Calculated properties

molybdenum on Al sites in the RuAl(110) / Ta-terminated WC-type TaN(0001) coincidence interface, substitutional at the most loosely packed Al site, 1.51 nm² per solute, 6:10 supercell matching, rotation 24.7°, in-plane strain in TaN of 1.6% and -0.5% by r²SCAN (remark: not checked against measurements; an idealized interface, with no sites tried inside the TaN) -> impurity segregation energy with respect to a substitutional lattice site in bulk RuAl (negative if bound) 0.51 eV
C [Fd-3m], substitutional Co atom, charge 0, spin 1/2, about C2v symmetry, nucleus: Co with 4 C at 1.73 to 1.75 Å, part of the defect and with the most spin by r²SCAN on HSE06 geometries (remark: not checked against measurements) -> CQ(⁵⁹Co) -156 MHz
a CuInP2S6-type monolayer of CuGaP2S6 in its polar form, the polar form is taken with its dipole pointing up, in an applied vertical field D/ε0, positive upward, atoms held fixed, steps are vacuum above minus below, without the applied field's own drop by r²SCAN+rVV10 (remark: not checked against measurements) -> electrostatic potential step Δφ at 2 V/nm 1479.1 mV
the gas-phase protolysis Ta(CH3)3Cl2 + N2H4 → Ta(NH2NH)(CH3)2Cl2 + CH4 by transition-state theory with Eckart tunneling on r²SCAN-D4//ωB97X-D3(BJ) (remark: the same calculation in ωB97M-V missed its lab check on rates) -> log10(k∞/cm³ molecule⁻¹ s⁻¹) at 100 °C -17.7, log10(k∞/cm³ molecule⁻¹ s⁻¹) at 200 °C -17.3, log10(k∞/cm³ molecule⁻¹ s⁻¹) at 300 °C -17.0, log10(k∞/cm³ molecule⁻¹ s⁻¹) at 400 °C -16.7
Cl-doped rutile GeO2 (P42/mnm) with 3.12% of the O sites substituted (2.2×10²¹ cm⁻³), neutral dopants on a regular lattice, r2SCAN cell of the dopant-free crystal, SOC off by r²SCAN (remark: not checked against measurements) -> rms electron–impurity matrix element times supercell volume at momentum transfer 0.90 Å⁻¹, 1.89 eV from the band edge 52 eV Å³
corundum (Al2O3), complex of a C atom occupying an O lattice site and a C atom occupying an O lattice site, most stable geometry for each charge state by r²SCAN (remark: the supercell may bias an open shell's anisotropy; not checked against measurements) -> minimum principal component of the elastic dipole tensor, charge state +1, Fermi level at the valence band maximum (positive for expansion) 5.7 eV, middle of the three eigenvalues of the elastic dipole P, charge state q = +1, Fermi level pinned at the VBM, P > 0 for expansion 13.7 eV, largest principal elastic dipole component, q = +1, Fermi level referenced to and set at the VBM (positive sign for lattice dilation) 28.7 eV
H_i in a-In-Hf-O (In:Hf = 5:1), 155-atom supercell, sample 3, EF at the CBM, referenced to ½H2 by DD-PBE0 (remark: a learned potential made the glass; the activation energy is too high, to judge by measurements on In-Ga-Zn oxides) -> formation energy of the most stable site plus percolation barrier for migration, charge +1 0.61 eV
F/α-cristobalite SiO2(101) at a coverage of 4.9 nm⁻², etch step (*O)SiF3 + CF3(g) → *O• + SiF3(CF3)(g) (CF3• breaking the last Si-O back bond, from the Si side; once the site has reacted with 2 HF), 1.63 nm² slab model by RPBE//r²SCAN+rVV10 (remark: not checked against measurements) -> adsorption energy E_ads before reaction (negative = exothermic) 0.15 eV, reaction energy from separated reactants to separated products 1.91 eV, energy of reaction from infinitely separated reactants to surface-bound products prior to desorption 2.03 eV, desorption energy of the gas-phase product -0.13 eV
Ru [Fm-3m], (110) biaxial tension, equal in-plane strains, zero out-of-plane normal stress by r²SCAN -> minimum phonon frequency over q-points commensurate with a small supercell at a biaxial strain of 2% (excluding acoustic modes at Γ, imaginary given as negative) 2.21 THz
gaseous Ga(CH2Ph)Cl2, name: (benzyl)dichlorogallium by G0W0@ωB97X-D3(BJ)//ωB97X-D3(BJ) (remark: not checked against measurements) -> negative of the energy of occupied level 14 relative to vacuum, counted from the highest, degenerate levels grouped 15.8 eV, negative of the energy of occupied level 15 relative to vacuum, counted from the highest, degenerate levels grouped 17.3 eV, negative of the energy of occupied level 16 relative to vacuum, counted from the highest, degenerate levels grouped 19.3 eV, negative of the energy of occupied level 17 relative to vacuum, counted from the highest, degenerate levels grouped 20.0 eV, negative of the energy of occupied level 18 relative to vacuum, counted from the highest, degenerate levels grouped 22.1 eV, negative of the energy of occupied level 19 relative to vacuum, counted from the highest, degenerate levels grouped 23.8 eV
a-In-Zn-O (cation ratio In:Zn = 1:5), Zn atom (bonded to 4 O; 2.79 Å from the defect) at interstitial H (charge -1; as H on metal; nearest metals In at 1.8 Å, Zn at 1.8 Å, Zn at 2.8 Å, Zn at 2.9 Å and Zn at 3.0 Å) by HSE06 on r²SCAN geometries (remark: such values missed their lab check; a learned potential made the glass; usually not the lowest form at this charge) -> ⁶⁷Zn C_Q 22.1 MHz
a-In-Ga-O (cation ratio In:Ga = 2:1), O atom (neighbours In at 2.11 Å (which has 5 O), In at 2.12 Å (6 O), In at 2.29 Å (5 O), In at 2.57 Å (6 O); 2.57 Å from the defect) at an O vacancy (charge 0; the missing O was bonded to 3 In; nearest metals In at 1.6 Å, In at 1.9 Å, In at 2.3 Å, In at 3.3 Å and In at 3.5 Å), broadening = 1 eV, energy calibrated to expt. ZnO peak by r²SCAN with a full core hole (remark: not checked against measurements; a learned potential made the glass) -> oxygen K-edge photoabsorption cross section at peak 1 of 3 1.00 Mb, oxygen K-edge photoabsorption cross section at peak 2 of 3 0.79 Mb, peak absorption cross section σ_peak at the oxygen K edge (3rd peak out of 3) 0.54 Mb
surface reaction H2O2* → OOH* + H* on the (111) face of iridium at an initial methylcyclopentadienyl (MeCp) coverage of 1.9 nm⁻², lateral cell area: 1.61 nm² by r²SCAN+rVV10//rev-vdW-DF2 (remark: the same calculation in rev-vdW-DF2 missed its lab check on clean surfaces' barriers; any barrier to entering the layer is left out) -> energy of the activated complex relative to the reactant in the gas phase -0.39 eV
IrAl [Pm-3m], Pt atom occupying an Ir lattice site by r²SCAN -> Bader charge on Pt -2.12 e, Pt magnetic moment 0 μB, Ω_rel 2.2 Å^3, d_min(Pt-Al) 2.60 Å, d_min(Pt-Ir) 3.00 Å
a-Ga-Zn-O (cation ratio Ga:Zn = 2:1), O atom (bonded to 3 Ga at 1.85 to 1.89 Å), non-defective cell, melt-quench realization 5 by r²SCAN with semicore states (remark: such values missed their lab check; a learned potential made the glass) -> ¹⁷O quadrupole coupling constant (C_Q) 6.29 MHz
HfB2 [P6/mmm], O in an interstitial position, in 1 bar H2O + 1 bar H2, provided no compound precipitates by RPBE on rescaled r²SCAN geometries (remark: not checked against measurements) -> log₁₀ solubility of O (O/host atomic ratio) at 100 °C -63.3, log₁₀ solubility of O (O/host atomic ratio) at 400 °C -36.2, log₁₀ solubility of O (O/host atomic ratio) at 800 °C -23.5
gas-phase protolysis MoCp2Cl2 + HCOOH → Mo(HCOO)CpCl2 + CpH by PW6B95-D3(BJ)//ωB97X-D3(BJ) (remark: the same calculation in ωB97M-V missed its lab check on activation energies) -> ΔH‡ (298 K, triplet path, vs. separated reactants) 129.1 kJ/mol
monoclinic HfO2, complex of a W atom occupying a Hf lattice site and a Mg atom occupying a Hf lattice site, charge -2, spin 1, about C1 symmetry, nucleus: O with 1 Hf at 1.99 Å, 1 W at 2.00 Å and 1 Mg at 2.03 Å, 2.0 Å from the atom with the most spin by DD-PBE0 on HSE06 geometries -> isotropic part of the ¹⁷O hyperfine tensor -0.59 MHz, axial component of the ¹⁷O hyperfine tensor, (A∥ − A_iso)/2 -2.37 MHz, e²qQ/h for ¹⁷O -2.39 MHz, atomic spin population (Voronoi partitioning) 0.051 electrons
O vacancy near the interface in HfO2/SiO2/Si(110), 0.4 Å into the amorphous SiO2 from interface 3, the second interface of SiO2 with HfO2, total charge 0, reaction: Si-Si + H2 → Si-H + H-Si by HISS + transition-state theory with a kT/h prefactor (remark: one path at one site in one model; the reactants have a lower arrangement; not checked against measurements) -> log10 kf (kf in s⁻¹, ZPE-corrected) at 125 °C -17.8, log10 kf (kf in s⁻¹, ZPE-corrected) at 400 °C -5.0
adsorbate-free Mo (110) facet, N atom (bonded to 2 C and Hf) of intact adsorbed Hf(NEtMe)4, coverage = 0.65/nm2 by PBEsol ΔSCF on r²SCAN+rVV10 geometries (remark: its lab check passed, but had no case like this; the hole is probably overscreened in this small cell; a charge-transfer final state, so the main line may lie higher) -> N 1s core-level binding energy (CLBE, Fermi-level reference, aligned to one measured peak) 398.30 eV
one Ta atom on free-standing monolayer 1H-MoTe2 with O in place of one Te of the upper face by HSE06+rVV10 on r²SCAN+rVV10 geometries (remark: the same calculation in r2SCAN+rVV10 missed its lab check; the top is a crossing of two electronic states; the path crosses beside the opening) -> ETS (through-sheet penetration, free atom = 0) -2.33 eV, transition-state energy for passing through the sheet, relative to an adatom on the pristine sheet 0.08 eV
gas-phase reaction RuI3 + NH3 → RuI2(NH2) + HI by CCSD(T)//PBE0-D3(BJ) (remark: not checked against measurements; the saddle lies below the separated products; the program warned about an electronic state; the products need a change of spin; the barrier from the reactants' complex may be much higher) -> single-step enthalpy of the transition state relative to separated reactants at 298 K 79.9 kJ/mol
inward migration of O at the ZrSi2(021) surface with Si termination, with c < a < b, 4.9 oxygen atoms per square nanometre adsorbed (3 per cell), the most weakly bound one diffusing in from its most stable surface site to its most stable site up to 2.58 Å deep, the others staying on the surface by BEEF-vdW on rescaled rev-vdW-DF2 geometries (remark: not checked against measurements) -> overall activation energy (no ZPE) 1.90 eV
a-Ga-Zn-O (cation ratio Ga:Zn = 5:1), H atom (of a hydroxyl; nearest O at 1.009 and 1.60 Å; its O has Ga at 1.87 Å (which has 4 O), Ga at 1.91 Å (4 O)) at interstitial H (charge +1; as a hydroxyl; nearest metals Ga at 2.4 Å, Ga at 2.5 Å, Ga at 2.5 Å, Zn at 3.0 Å and Ga at 3.1 Å) by LAK on r²SCAN geometries (remark: such values missed their lab check, which had only other elements; a learned potential made the glass) -> C_Q (e²qQ/h) of ²H 0.169 MHz, EFG tensor asymmetry 0.08
gaseous HOCH2CH2OH, name: ethylene glycol by binary-encounter-Bethe (BEB) theory on G0W0 levels//ωB97X-D3(BJ) (remark: this method missed its lab check) -> peak total electron-impact ionisation cross-section 9.43 Å²
(001) SnF4 surface, reaction Sn* + 4 F* + Zn(C2H5)2(g) → Sn vacancy + SnF3(C2H5)(g) + ZnF(C2H5)(g) at a top Sn atom (originally bonded to 6 F), A = 1.65 nm² per surface cell by rev-vdW-DF2//r²SCAN+rVV10 (remark: r2SCAN+rVV10 missed its lab check on which materials etch) -> total reaction energy per atom removed 2.20 eV
amorphous In-Ga-Zn oxide (In:Ga:Zn = 3:1:1), Ga atom (with a share of the trapped electrons; neighbours O at 1.83, 1.86 and 1.86 Å; nearest metal In at 2.76 Å; 1.73 Å from the defect) at an O vacancy (charge 0; the missing O was bonded to 2 In and 1 Ga; nearest metals In at 1.6 Å, Ga at 1.7 Å, In at 2.2 Å, In at 3.1 Å and Zn at 3.5 Å) by r²SCAN (remark: a learned potential made the glass) -> change in s-orbital occupation in the atomic sphere relative to the same atom in the defect-free structure 0.06
CCHCH2O* + O* → CCHCHO* + OH* step on the (111) surface of Pt by RPBE//rev-vdW-DF2 (remark: not checked against measurements) -> reaction energy with each species adsorbed separately -0.63 eV
SiMe3(NHSiMe3) adsorbed on GaN(0001), with OH on three in four of the top Ga atoms and H2O on the rest, associative (non-dissociative) adsorption at 0.95 nm⁻² by r²SCAN+rVV10 (remark: the slab has an unscreened polarization field; the surface is metastable, as it has a lower form) -> d_min(H···O) for N-H···O hydrogen bonds donated by the adsorbate 2.25 Å
adsorbate-free Rh (111) facet, N atom (bonded to 3 C and Al) of intact adsorbed AlH3(NMe3), coverage = 1.01/nm2 by RPBE ΔSCF on r²SCAN+rVV10 geometries (remark: not checked against measurements; partly dissociated, with a bond stretched by over 18%; the hole is probably overscreened in this small cell) -> core-level N 1s binding-energy shift (relative to N bonded to 3 C and Al in gaseous AlH3(NMe3), after adding the adsorbate-free surface's work function) 0.66 eV
short-circuited RuO2(100)/Hf0.5Zr0.5O2(001)/RuO2(100) capacitor with a polar Pca2_1 film and O-terminated electrodes, 8 cation planes thick, ordered alloy, rutile RuO2 strained to fit the film, abrupt single-domain model, polarization counted from cubic fluorite, with 1/2 O removed and 1/2 F added for each outermost cation at its top interface, polarized away from the top interface, at the interface that the polarization points away from by r²SCAN+rVV10 (remark: not checked against measurements; the film reconstructed here) -> O(film)–Ru(electrode) contacts per unit interface area 3.8 per nm², d_min(O_film–Ru_electrode) 1.98 Å, mean interfacial bond length between film O and electrode Ru 1.99 Å, F(film)–Ru(electrode) contacts per unit interface area 3.8 per nm², d_min(F_film–Ru_electrode) 2.03 Å, mean interfacial bond length between film F and electrode Ru 2.07 Å
a shorted capacitor of wurtzite AlN (0001) between Ni(001) electrodes, 8 cation planes thick, fcc Ni strained to fit the film, abrupt single-domain model, planes counted from the interface that the polarization points away from by r²SCAN+rVV10 (remark: not checked against measurements; the electrode is strained by up to 5.8%) -> local cation–anion polar displacement normal to the interface at cation plane 7 0.59 Å, local cation–anion polar displacement normal to the interface at cation plane 8 0.63 Å